DFT results

Within r²SCAN on r²SCAN+rVV10 geometries, a vacuum-separated HfO$_2$ (110) slab containing 6 cation planes and constructed from the tetragonal structure (space group P42/nmc) (indexed on a 3.6 × 3.6 × 5.2 Å cell, with 2 H2O taken up on each face per 26 Å² cell) (remark: not checked against measurements; it may have no barrier to the lower form; only metastable) is found to have an energy relative to the bulk monoclinic (P21/c) phase and free H2O at 0 K of 70.9 meV per cation.

a freestanding (011)-oriented nonpolar Pbcn ZrO$_2$ thin film with a thickness of 8 cation layers (indexed on a 5.0 × 5.6 × 5.2 Å cell, with 2 H2O taken up on each face per 38 Å² cell) was studied in one-shot HSE06 on r²SCAN+rVV10 orbitals and geometries (remark: not checked against measurements; the Pbcn crystal isn't quite a minimum; it may have no barrier to the lower form; only metastable), where its energy relative to the bulk monoclinic (P21/c) phase and free H2O at 0 K equals 217.6 meV per cation.

a freestanding (001)-oriented monoclinic Hf$_{0.5}$Zr$_{0.5}$O$_2$ (P21/c) thin film with a thickness of 6 cation layers (Hf and Zr in alternate planes, with 1 H2O taken up on each face per 27 Å² cell) was studied in one-shot HSE06 on r²SCAN+rVV10 orbitals and geometries (remark: not checked against measurements), where its energy relative to the bulk monoclinic (P21/c) phase and free H2O at 0 K equals 119.4 meV per cation and its energy of the crystal that it was cut from relative to the bulk monoclinic (P21/c) phase equals 0.1 meV per cation.